Task: estimate the DFT-r2SCAN result for a mercury atom occupying an aluminum lattice site (Hg_Al) (next to 5 Al and 6 Cu) in eta2-AlCu (1 out of 15).
Answer: substitution energy 0.9 eV

Q: What does MACE-MPA-0 (machine-learned potential) give for a gold atom occupying an iridium lattice site (Au_Ir) (14-fold site) in Zr3Ir4 [R-3, #148] (1 out of 16)?
A: The substitution energy is -0.1 eV.